Crystal & Case & Theory & Intrinsic atomic orbital charge on W [e] & Mean intrinsic atomic orbital charge per F ligand [e] & Intrinsic atomic orbital charge on the water ligand [e] & Intrinsic atomic orbital charge on the most positive H [e] & Spin population on W \\
\hline
monoanion [WF5(H2O)]⁻ in water solution & triplet state, octahedral geometry & ωB97M-V/SMD//B3LYP-D4 with no outer waters & 1.93 & -0.62 & 0.19 & 0.445 & 1.78 \\